Simulation summary

Q: What does DFT-r2SCAN give for an O atom (bonded to 2 Si at 1.62 to 1.72 Å and 1 Mo at 2.42 Å; 2.3 Å into the amorphous SiO2 from the electrode's outer plane) in a stack of Mo(110)/a-SiO<sub>2</sub>/Mo(110) MIM structure with 1.8 added oxygen atoms per nm² (remark: one small model of the interface; the stack has a lower, rebuilt form)?
A: The ground-state Bader charge of O is -1.69 e and the number of extra electrons on the core-ionised atom in bands within approximately 1 eV of the Fermi level is -0.01.

Task: estimate the PBE0-D3(BJ) on r2SCAN+rVV10 geometries result for the reaction Si-O + NH3 → Si-NH2 + H-O of one molecule with one Si-O bond in Al<sub>2</sub>SiO<sub>5</sub> (amorphous) (attack on Si with 4 O ligands, at one bond of length 1.61 Å selected for a low TS, leaving O attached to 1 Si and 1 Al at 122° relative to the bond) (remark: a learned potential made the glass).
Answer: calculated E<sub>LUMO</sub> − E<sub>HOMO</sub> at Γ for the starting cell without the molecule 6.51 eV and calculated reactant-state energy gap of the cell at the Gamma point (molecule alongside) 6.48 eV

Q: What does r2SCAN-D4/SMD//B3LYP-D4 with no outer waters give for the aqueous conversion of [Zn(C2H3N3)2(H2O)4]²⁺ (octahedral, singlet, ligand bound by 2 ring N, protonated at ring N ×2) to [Zn(C2H3N3)2(H2O)3]²⁺ (trigonal bipyramidal, singlet, ligand bound by 2 ring N, protonated at ring N ×2) (balanced by liquid water; ligand, in any protonation state: 1,2,4-triazole) (remark: not checked against measurements)?
A: The change in standard Gibbs free energy at 25 °C is 0.9 kJ/mol.

Task: estimate the r2SCAN + transition-state theory result for H<sub>2</sub> as a molecular interstitial in an amorphous In<sub>2</sub>O<sub>3</sub> matrix (averaged over sites lining the voids) (remark: a learned potential made the glass; not checked against measurements).
Answer: log10(Γ/s⁻¹) of the minimum-barrier H<sub>2</sub> → H(metal) + hydroxyl transition, q = 0, T = 100 °C 8.2, log10(Γ/s⁻¹) of the minimum-barrier H<sub>2</sub> → H(metal) + hydroxyl transition, q = 0, T = 250 °C 9.3 and log10(Γ/s⁻¹) of the minimum-barrier H<sub>2</sub> → H(metal) + hydroxyl transition, q = 0, T = 400 °C 9.9

Task: estimate the DFT-r2SCAN result for polar orthorhombic (Pca21) ZrO2 with Mg on 3.12% of the cation sites and compensating vacancies on 1.56% of the O sites ((001) film at -1% biaxial strain, one quasi-random Zr31MgO63 cell, uniform polarization reversal through the tetragonal structure) (remark: the same calculation in r2SCAN+rVV10 missed its lab check; real films switch at far lower fields).
Answer: ideal coercive field from the steepest point of the switching energy profile, forward 8.5 MV/cm and intrinsic coercive field from max. dE/dP along the path, backward switching 7.2 MV/cm

Task: estimate the r2SCAN+rVV10//rev-vdW-DF2 result for cyclo[C(CH<sub>2</sub>CH<sub>3</sub>)(SiI<sub>3</sub>)CHCHCHCH] adsorbed on δ-phase Ni<sub>2</sub>Si(100) with Ni termination (axes b < a < c) (remark: the same calculation in rev-vdW-DF2 missed its lab check on binding energies).
Answer: harmonic ΔG<sub>ads</sub> at 200 °C, 10 Pa -0.73 eV, harmonic ΔG<sub>ads</sub> at 300 °C, 10 Pa -0.40 eV and harmonic ΔG<sub>ads</sub> at 400 °C, 10 Pa -0.07 eV

Q: What does LAK with a full core hole on r2SCAN geometries give for an O atom (neighbours Zn at 1.86 Å (which has 4 O), In at 2.06 Å (6 O), In at 2.09 Å (6 O)) in InGaZnO<sub>4</sub> (amorphous, quench rate = 3 K/ps) (defect-free quenched configuration #1, spectral broadening 1 eV, measured ZnO peak used as the energy calibration standard) (remark: not checked against measurements; a learned potential made the glass)?
A: The X-ray absorption cross-section σ at O K-edge peak 1 of 4 is 1.11 Mb, the maximum cross-section σ<sub>max</sub> of O K-edge absorption peak 2 of 4 is 0.61 Mb, the oxygen K-edge X-ray absorption cross section at peak 3 of 4 is 0.55 Mb and the photoabsorption cross-section σ at O K-edge peak 4 of 4 is 0.47 Mb.

Q: What does PBEsol on r2SCAN geometries give for Si dissolved in Ta (No. 229) (remark: the same calculation in r2SCAN missed its lab check on differences between solutes)?
A: The equilibrium E<sub>a</sub> for diffusion via vacancies, from the ground-state site is 3.61 eV.

Task: estimate the DFT-r2SCAN result for In-site B (BIn) in indium arsenide InAs (charge state q = 0).
Answer: distance of the boron atom from its nominal lattice position 0.01 Å

Q: What does HSE06 on r2SCAN geometries give for a Zn atom (bonded to 4 O at 1.91 to 1.99 Å) in amorphous In-Zn oxide (In:Zn = 1:5) (defect-free, quenched sample 1) (remark: such values missed their lab check; a learned potential made the glass)?
A: The ⁶⁷Zn quadrupole coupling constant (C_Q) is 14.6 MHz.

Q: What does transition-state theory on rev-vdW-DF2//r2SCAN+rVV10 give for bis(ethylbenzene)molybdenum adsorbed on a full inhibitor layer of bis(dimethylamino)dimethylsilane (bound by SiMe2(NMe2)2 + H* → SiC4H12N* + C2H7N; 2.1 per nm²), less one molecule per cell, on amorphous SiO<sub>2</sub> film surface with an areal OH density of 4.1/nm² (A = 1.45 nm², P = 10 Pa) (remark: not checked against measurements; one patch of a glass that a learned potential made; the reference layer relaxed to a lower form; the slab has a lower form; with estimated vibrations)?
A: The log10 θ<sub>mol</sub>,eq (fractional, non-reactive) at 250 °C is -7.2.

Q: What does DFT-PBEsol give for Hf at the Σ3 (111)[1-10] symmetric tilt grain boundary in fcc Cu (one solute atom per 0.66 nm²) (remark: only its sign in r2SCAN was checked against measurements)?
A: The change in ideal work of separation per segregant atom, Rice-Wang thermodynamic model, segregant at its most favourable site on either fracture surface (negative if embrittling) is -0.17 eV.

Task: estimate the r2SCAN+rVV10 result for Pca2₁ Hf<sub>0.5</sub>Zr<sub>0.5</sub>O<sub>2</sub> with 6.25% Ba on cation sites, compensated by vacancies on 3.12% of O sites (zero external stress, single Hf<sub>15</sub>Zr<sub>15</sub>Ba<sub>2</sub>O<sub>62</sub> SQS cell, lowest-lying free (unconstrained) switching path found, 32-f.u. cell).
Answer: transition-state cell volume normalized per cation site 33.82 Å³ and calculated band gap (at the transition state) 4.35 eV

Q: What does harmonic transition-state theory on rev-vdW-DF2 give for Cl ligand loss on Al/Ni-terminated NiAl(110) (Al(CH<sub>3</sub>CH(CH<sub>2</sub>)CH<sub>3</sub>)Cl<sub>2</sub>* → Al(CH<sub>3</sub>CH(CH<sub>2</sub>)CH<sub>3</sub>)Cl* + Cl*) (remark: this method missed its lab check on barriers)?
A: The lg(k<sub>fwd</sub>/s⁻¹) at 200 °C is 8.3, the lg(k<sub>fwd</sub>/s⁻¹) at 300 °C is 9.1, the lg(k<sub>fwd</sub>/s⁻¹) at 400 °C is 9.7, the log10 of the site-normalized backward rate constant in s⁻¹ at unit coverages, 300 °C is 11.7 and the log10 of the reactive uptake coefficient per gas-surface collision at T = 300 °C is 0.0.

Q: What does r2SCAN+rVV10 give for a Ti adatom on bare GaN(10-10) (non-reacted adsorption configuration) (remark: this method missed its lab check)?
A: The −E<sub>ads</sub>, relative to the free atom (positive for stable adsorption) is 4.39 eV.

Q: What does ωB97M-V//ωB97X-D3(BJ) give for the gas-phase dissociative ionization e⁻ + SiEt4 → SiEt3 + C2H5⁺ + 2 e⁻ (remark: not checked against measurements)?
A: The thermodynamic threshold (T = 0 K) is 11.84 eV.